{"formula": "Co1 Si2", "case": "close-packed B-type step (triangular microfacet) on the (111) surface, Co atom with 6 neighbours inside a radius of 2.76 Å, unreconstructed fluorite lattice, single-height step modelled by a stepped (221) surface, terraces 10.8 Å across capped by a whole Si-Co-Si triple layer, third most favourable edge in PBEsol with chemical potentials halfway between their limits, 4-coordinate Co as its most undercoordinated atom, 1 Si atom missing per repeat compared with the bulk and terraces", "xc": "DFT (PBEsol)", "displacement Δz from the ideal bulk site along the outward normal of the vicinal surface [Å]": 0.04, "average bond length change relative to bulk [%]": 0.4, "ε_d − E_F (occupied states only) [eV]": -1.95}